First-principles data

1. CuGa5Te8 (P-42m, #111): r2SCAN lowest ω_opt(Γ) (< 0 if imaginary) 46.11 1/cm, average κL at 300 K 4.815 W/(m K), κ_lat ⊥ c at 300 K 5.058 W/(m K), lattice contribution to the c-axis thermal conductivity at 300 K 4.331 W/(m K), Tr(κL)/3 at 300 K with zero isotopic mass variance 4.906 W/(m K)
2. AgGaCl3Br (P1), -1% uniaxial strain along [100]: PBEsol lowest ω_opt(Γ) (< 0 if imaginary) 25.93 1/cm